Crystal  Symmetry  System  Functional  Remark  Result
amorphous oxide with a metal composition of In:Ga:Zn = 1:4:1  -  O atom (neighbours Ga at 1.80 Å (which has 4 O), Ga at 1.83 Å (5 O); 2.92 Å from the defect) at an O vacancy holding one H (charge -1; as H on metal; the missing O was bonded to 3 Ga; nearest metals Ga at 1.7 Å, Ga at 1.7 Å, Ga at 1.7 Å, Ga at 3.5 Å and Ga at 3.7 Å)  HSE06 ΔSCF on r2SCAN geometries  not checked against measurements; a learned potential made the glass; metals trap two of the electrons, and in HSE06 such forms are almost never as stable as charge +1; without the cell's charged background, about 0.2 eV higher per unit of positive charge  O 1s core-level shift (CLS) from the mean O binding energy in the pristine film -1.30 eV
amorphous Ga-Zn oxide (Ga:Zn = 2:1)  -  Zn atom (bonded to 4 O at 1.95 to 2.09 Å), defect-free, quenched sample 7  r2SCAN with semicore states  such values missed their lab check; a learned potential made the glass  ⁶⁷Zn quadrupole coupling constant (C_Q) 35.2 MHz
hydroxylated α-Al2O3(0001), with 15.3 bridging OH per nm²  -  reaction O-H* + O-Mg(OH)* → (O)2Mg* + H2O (condensation; following O-H* + MgCp2 → O-Mg(C5H5)* + CpH and then O-Mg(C5H5)* + H2O → O-Mg(OH)* + CpH; the grafted Mg is bonded to one O and two OH of the surface), 1.37 nm² cell  transition-state theory on HSE06-D3(BJ)//r2SCAN+rVV10  not checked against measurements; the products lie above the transition state  log₁₀(k/s⁻¹) for barrier crossing at 100 °C 9.8; log₁₀(k/s⁻¹) for barrier crossing at 200 °C 10.4; log₁₀(k/s⁻¹) for barrier crossing at 300 °C 10.8; log₁₀(k/s⁻¹) for barrier crossing at 400 °C 11.1
amorphous In-Ga-Zn oxide (In:Ga:Zn = 1:2:1)  -  Zn atom (with a share of the trapped electrons; neighbours O at 1.91, 2.16 and 2.23 Å; nearest metal Ga at 2.35 Å; 2.37 Å from the defect) at interstitial H (charge -1; as a hydroxyl; nearest metals Ga at 2.2 Å, Zn at 2.4 Å, Zn at 2.5 Å, Ga at 2.5 Å and Zn at 2.6 Å)  r2SCAN ΔSCF  not checked against measurements; a learned potential made the glass; metals trap two of the electrons, and in HSE06 such forms are almost never as stable as charge +1; includes a lasting rearrangement of the glass; without the cell's charged background, about 0.2 eV higher per unit of positive charge  Zn 2p core-level shift (CLS) from the mean Zn binding energy in the pristine film -0.33 eV
elementary step SiH3OC(CH3)(CHC(CH3)(O))* → SiH2OC(CH3)(CHC(CH3)(O))* + H* over the Rh(100) slab  -  -  r2SCAN+rVV10//rev-vdW-DF2  the same calculation in rev-vdW-DF2 missed its lab check; it probably has a faster way to split; no saddle, as the path falls straight to the products; a reactant or product has no intact minimum; further bonds break past the saddle  highest energy on the proposed pathway, relative to the vapour-phase reactant -1.35 eV
entrance-channel complex of the gas-phase protolysis reaction Co(acac)2 + (CH3)2NNH2 = Co(CH3N(CH3)NH)(acac) + Hacac  -  quartet; Hacac: acetylacetone (enol), acac: acetylacetonate  ωB97X-D3(BJ)  -  entropy change from the isolated reactants at 298 K and 1 bar -175.1 J/(mol K); overall charge on the first reactant's atoms by Hirshfeld (stockholder) partitioning -0.17 e; net spin population (α − β) on the first reactant moiety 2.94
non-crystalline Ga-Zn oxide of metal composition Ga:Zn = 1:5  -  O atom (neighbours Zn at 1.88 Å (which has 4 O), Zn at 1.90 Å (4 O), Ga at 1.98 Å (5 O)), pristine, quenched model 6, 1 eV broadening, energies calibrated against the measured ZnO peak  LAK with a full core hole on r2SCAN geometries  not checked against measurements; a learned potential made the glass  O K-edge XAS peak cross-section (1st of 3 peaks) 0.77 Mb; cross section at the 2nd of 3 maxima in the O K-edge NEXAFS 0.94 Mb; photoabsorption cross-section σ at the 3rd of 3 O K-edge peaks 0.37 Mb
periclase (magnesium oxide)  -  pair made of N incorporated on the O sublattice and H at an interstitial site (N_O–H_i), charge -1, spin 1/2, about Cs symmetry, nucleus: Mg with 1 H at 1.85 Å, 1 N at 2.03 Å and 5 O at 2.09 to 2.26 Å, 1.85 Å from the atom with the most spin  DD-PBE0 on HSE06 geometries  this charge is never the stable one; the isotropic part lacks core polarization  isotropic HFCC of magnesium-25 0.30 MHz; axial component b of the ²⁵Mg hyperfine tensor (A∥ = A_iso + 2b) -0.84 MHz
β-gallium(III) oxide  C2/m  Mo incorporated on the Ga sublattice (MoGa), charge +2, spin 1/2, on the Ga site with 6 O at a mean 2.00 Å, about Cs symmetry, nucleus: Ga with 4 O at 1.81 to 1.89 Å, 3.37 Å from the atom with the most spin, mean of 2 alike  DD-PBE0 on HSE06 geometries  the isotropic part lacks core polarization  Fermi contact term for ⁶⁹Ga 65.7 MHz; b(⁶⁹Ga) (axial hf term, A∥ = a + 2b) 3.73 MHz
gaseous Ge(OH)(acac)  -  name: (acetylacetonato)(hydroxo)germanium  binary-encounter-Bethe (BEB) theory on G0W0 levels//ωB97X-D3(BJ)  not checked against measurements  electron-impact TICS at 10 eV 0.273 Å²; electron-impact TICS at 12 eV 1.08 Å²; electron-impact TICS at 15 eV 2.93 Å²; electron-impact TICS at 20 eV 7.30 Å²; electron-impact TICS at 30 eV 13.9 Å²; electron-impact TICS at 50 eV 19.6 Å²
Ir thermal ALD on Ir(111) with CpIr(cod) as precursor and N2O as co-reactant  -  doses: 10 Pa for 2 s then 100 Pa for 10 s, with 5 s purges, cod: 1,5-cyclooctadiene  a mean-field microkinetic model on RPBE//rev-vdW-DF2 (worse than guessing on published processes)  this model missed its lab check; the model has no sink for the precursor's carbon, so any that stays limits growth; no growth of Ir; that may be false, as this functional puts deposition too far uphill  net areal density of Ir atoms added per cycle at 100 °C 0.00 atoms/nm²; net areal density of Ir atoms added per cycle at 200 °C 0.00 atoms/nm²; net areal density of Ir atoms added per cycle at 300 °C -0.074 atoms/nm²
wurtzite GaN  P63mc  As on N's site next to Fe on Ga's site, charge +1, spin 2, about C3v symmetry, nucleus: As with 1 Fe at 2.30 Å and 3 Ga at 2.32 Å, part of the defect, 2.3 Å from the atom with the most spin  r2SCAN on HSE06 geometries  may be spin-contaminated  CQ(⁷⁵As) 220 MHz; net spin within the atom's Voronoi cell -0.143 electrons
clean (110) surface of GaAs  -  reaction Ga(CH3)3(g) → Ga(CH3)2* + CH3* (dissociative adsorption; Ga(CH3)2 goes to the N atom and CH3 to the Ga atom) at two bonded surface atoms (bare Ga and bare N), 1.35 nm² slab cell  ωB97M-V//r2SCAN+rVV10  not checked against measurements; the adsorbed state is at another site  E_ads of the unreacted molecule (negative = bound) -0.96 eV
the reaction Al(C2H5)* + H* → Al* + C2H6* on Al/Ru-terminated RuAl(110)  -  -  rev-vdW-DF2  this method puts whole depositions too far uphill  reaction energy for separately adsorbed reactants and products 0.33 eV
first transition state for Ge-O bond cleavage by HF with H3O⁺ in the GeO2 cluster model Ge(OGeH3)(OH)2-OGeH3 in water  -  3 further explicit waters, etchant at 1 mol/L, its parts already together, associative path; at this point: Ge-F forms and H transfer  ωB97M-V/SMD//B3LYP-D4  -  Wiberg bond index (WBI) for the Ge-O bond to the departing group 0.78; q_IAO(central Ge) 1.76 e; IAO charge q(O) of the leaving atom -0.91 e; Ge-F Wiberg bond order (forming bond) 0.14
gas-phase conversion of WCl6 to W(PH2)Cl5 via protonolysis by PH3 with release of HCl  -  -  PBE0-D3(BJ)//ωB97X-D3(BJ)  the same calculation in ωB97M-V missed its lab check on activation energies  enthalpic barrier at 298 K from infinitely separated reactants along the singlet reaction path 110.7 kJ/mol